Calculated properties

## ZrRh₆Zn₅ (space group Cmmm, #65)
r2SCAN meta-GGA results
plasma frequency ω_p: 4.51 eV
RMS Fermi velocity: 5.46 ×10⁵ m/s
ρ_0λ product: 13.7 ×10⁻¹⁶ Ω m²
minimum plasma energy ħω_p: 3.98 eV
ħω_p (max): 5.19 eV
resistivity × MFP along the best axis: 10.8 ×10⁻¹⁶ Ω m²

## TaRhGa (space group P63/mmc)
r2SCAN meta-GGA results
plasma frequency ω_p: 5.61 eV
RMS Fermi velocity: 5.87 ×10⁵ m/s
ρ_0λ product: 10.2 ×10⁻¹⁶ Ω m²
minimum plasma energy ħω_p: 4.29 eV
ħω_p (max): 7.58 eV
resistivity × MFP along the best axis: 6.28 ×10⁻¹⁶ Ω m²

## La₅PdIn₂ (space group Pbam, #55)
r2SCAN meta-GGA results
plasma frequency ω_p: 1.90 eV
RMS Fermi velocity: 2.16 ×10⁵ m/s
ρ_0λ product: 32.0 ×10⁻¹⁶ Ω m²
minimum plasma energy ħω_p: 1.82 eV
ħω_p (max): 1.99 eV
resistivity × MFP along the best axis: 30.7 ×10⁻¹⁶ Ω m²

## V₆AuSn (space group Pm3̄, #200)
r2SCAN meta-GGA results
plasma frequency ω_p: 1.76 eV
RMS Fermi velocity: 1.24 ×10⁵ m/s
ρ_0λ product: 20.9 ×10⁻¹⁶ Ω m²

## YMgPd₄In₂ (space group R3̄m, #166)
r2SCAN meta-GGA results
plasma frequency ω_p: 5.34 eV
RMS Fermi velocity: 7.93 ×10⁵ m/s
ρ_0λ product: 14.3 ×10⁻¹⁶ Ω m²
minimum plasma energy ħω_p: 4.33 eV
ħω_p (max): 5.78 eV
resistivity × MFP along the best axis: 12.4 ×10⁻¹⁶ Ω m²

## Co₆Ge₂C (space group P4/mmm, #123)
r2SCAN meta-GGA results
plasma frequency ω_p: 3.42 eV
RMS Fermi velocity: 3.35 ×10⁵ m/s
ρ_0λ product: 15.3 ×10⁻¹⁶ Ω m²
minimum plasma energy ħω_p: 3.31 eV
ħω_p (max): 3.62 eV
resistivity × MFP along the best axis: 13.5 ×10⁻¹⁶ Ω m²

## TiPdSb (space group F4̄3m, #216)
r2SCAN meta-GGA results
plasma frequency ω_p: 1.26 eV
RMS Fermi velocity: 1.26 ×10⁵ m/s
ρ_0λ product: 45.2 ×10⁻¹⁶ Ω m²

## NbMo₄Cr (space group P4/mmm, #123)
r2SCAN meta-GGA results
plasma frequency ω_p: 5.80 eV
RMS Fermi velocity: 6.76 ×10⁵ m/s
ρ_0λ product: 11.0 ×10⁻¹⁶ Ω m²
minimum plasma energy ħω_p: 5.27 eV
ħω_p (max): 6.04 eV
resistivity × MFP along the best axis: 10.4 ×10⁻¹⁶ Ω m²

## SrMg₄ZnIn₂ (space group R3̄m, #166)
r2SCAN meta-GGA results
plasma frequency ω_p: 4.11 eV
RMS Fermi velocity: 7.26 ×10⁵ m/s
ρ_0λ product: 22.8 ×10⁻¹⁶ Ω m²
minimum plasma energy ħω_p: 2.79 eV
ħω_p (max): 4.63 eV
resistivity × MFP along the best axis: 19.0 ×10⁻¹⁶ Ω m²

## MnPt₆Zn₅ (space group Cmmm, #65)
r2SCAN meta-GGA results
plasma frequency ω_p: 5.16 eV
RMS Fermi velocity: 7.89 ×10⁵ m/s
ρ_0λ product: 15.5 ×10⁻¹⁶ Ω m²
minimum plasma energy ħω_p: 4.03 eV
ħω_p (max): 6.50 eV
resistivity × MFP along the best axis: 10.3 ×10⁻¹⁶ Ω m²

## Mg3Au4Zn4 (space group Immm)
r2SCAN meta-GGA results
plasma frequency ω_p: 6.24 eV
RMS Fermi velocity: 9.12 ×10⁵ m/s
ρ_0λ product: 12.5 ×10⁻¹⁶ Ω m²
minimum plasma energy ħω_p: 5.72 eV
ħω_p (max): 6.78 eV
resistivity × MFP along the best axis: 11.9 ×10⁻¹⁶ Ω m²

## Ni₈PdP₂ (space group P1̄, #2)
r2SCAN meta-GGA results
plasma frequency ω_p: 2.82 eV
RMS Fermi velocity: 1.98 ×10⁵ m/s
ρ_0λ product: 13.5 ×10⁻¹⁶ Ω m²
minimum plasma energy ħω_p: 2.43 eV
ħω_p (max): 3.06 eV
resistivity × MFP along the best axis: 11.4 ×10⁻¹⁶ Ω m²